First-principles data

| formula | theory | d(Si-O) to the leaving ligand in the reactant [Å] | overall Wiberg-Mayer bond order between the leaving ligand and the rest of the complex | relaxed force constant of the cleaved bond, before cleavage [N/m] | net Bader charge on the leaving group in the reactant [e] | bond snapping energy (electronic, unrelaxed fragments) [kJ mol⁻¹] |
|---|---|---|---|---|---|---|
| gas-phase reaction SiF3(OH) → SiF3 + OH | PBE0-D3(BJ) | 1.604 | 0.84 | 560 | -0.80 | 569 |
| gas-phase reaction SiMe3(OH) → SiMe3 + OH | PBE0-D3(BJ) | 1.661 | 0.79 | 433 | -0.83 | 534 |
| gas-phase reaction SiF3(OiPr) → SiF3 + OiPr | PBE0-D3(BJ) | 1.593 | 0.85 | 575 | -0.79 | 526 |